Computed values

pristine Rh(111), ordered monolayer of the phosphonic acid C11H25O3P (R-PO(OH)2 → RPO3H* + ½ H2, R = undecyl), 1-molecule cell, 3.22 molecules/nm² by BEEF-vdW on rev-vdW-DF2 geometries (remark: not checked against measurements) -> reaction energy per molecule (from the uncoated surface and the gas, negative if favourable) -1.76 eV, work function of the uncoated surface 5.37 eV
Si(110):H (1 H per top Si) + 4.8 HF/nm², recoil ejection of F from the surface, 1.25 nm² slab at 0 K, outermost F with 1 bond to substrate Si, launched at 8.576 eV along the outward normal, single run by r2SCAN molecular dynamics -> greatest force pulling the F back 4.55 eV/Å, rise of the F at the greatest force 0.45 Å, angle of its flight from the normal (as the F comes clear) 18 degrees, kinetic energy of its lateral motion (as the F comes clear) 0.14 eV, kinetic energy of the slab (as the F comes clear) 0.54 eV, largest displacement in the slab (as the F comes clear) 0.77 Å
S diffusion along the coincidence interface of Cu(111) with Ta-terminated trigonal Ta2N(0001), 13:9 lattice match, 13.9° rotation, strains of -1.2% and -1.2% in Ta2N by r2SCAN (remark: this method missed its lab check; an idealized interface) -> energy of the substitutional S above the most stable state of S there 0.22 eV, energy of the pair of substitutional S and a vacancy on Cu sites above the most stable state of S there 0.00 eV
wurtzite AlN with Sr on 25% of the cation sites and Hf on 25% of the cation sites, stress-free, one quasi-random Al24Sr12Hf12N48 cell, lowest unconstrained path found for polarization reversal in 48 formula units by r2SCAN (remark: not checked against measurements; the path passes a structure below both polar states) -> switching barrier 15.3 meV per formula unit
hydroxylated monoclinic HfO2(-111), with 2.3 terminal OH and 2.3 bridging OH per nm², surface Hf atom (bonded to 6 O, and to Cl of the adsorbate; 1.9 Å below the adsorbate-free surface's top heavy atom; one of 3 alike) beside reacted GeCl4 (split into Cl3Ge (on Hf and O) and Cl (on Hf)), coverage 0.76 per nm² by HSE06 ΔSCF on r2SCAN+rVV10 geometries (remark: its lab check passed, but had no case like this; other products may be lower; less sure for a transition metal in a compound) -> core-level Hf 4f7/2 binding-energy shift (relative to the substrate's own line) 0.09 eV
a-SiO2 (1.4 free OH nm⁻²), etch step (*O)2SiF2 + HF(g) + NH3(g) → (*O)SiF3 + *OH + NH3(g) (HF breaking the Si-O back bond, with NH3 as the proton's relay; once the site has reacted with 1 HF), fourfold-coordinated Si, initially 1.58/1.58 Å from its F neighbors and 1.59/1.61 Å from its O neighbors, 1.59 Å bond dissociates, 1.45 nm² simulation cell by r2SCAN+rVV10 (remark: one patch of a glass that a learned potential made; one site of one small amorphous model; other bonds change too; the saddle may be that of another motion; the surface is metastable, as it has a lower form) -> zero-point correction to the activation barrier (from an intermediate) -0.09 eV, zero-point correction to the transition-state energy (relative to the separated reactants) 0.17 eV
zircon-type hafnium silicate, Al_Si-Si_Hf, charge 0, spin 1/2, about C1 symmetry, nucleus: O with 1 Si at 1.78 Å and 1 Al at 1.87 Å, with the most spin by HSE06 (remark: a lower, rearranged state exists) -> net p spin on the atom (in its PAW sphere) 0.441 electrons
4H-SiC(0001) surface with each topmost Si atom terminated by one OH group, band of the rock of CH3 bonded to Si (mixed with the Si-O stretch of OH bonded to Si; the highest in wavenumber of 3 such; 3 modes per cell) at the reacting site after the step O-H* + SiMe3(NMe2) → O-SiMe3* + HNMe2, simulation cell of 1.0 nm² by r2SCAN+rVV10 (remark: not checked against measurements; an idealized termination; the product may have lower forms) -> infrared intensity (per cell, field normal to the surface) 23 km/mol